Computed values

1. In₂Sn₇ in P3̄1m: r2SCAN electronic DOS at the Fermi energy 0.48 per eV per atom
2. HfTiZn₄ in F4̄3m: r2SCAN electronic DOS at the Fermi energy 0.38 per eV per atom
3. HfPd₆Bi in P4/mmm: r2SCAN electronic DOS at the Fermi energy 0.37 per eV per atom
4. Ti₁₀Sb₇ in P3̄1m: r2SCAN electronic DOS at the Fermi energy 0.70 per eV per atom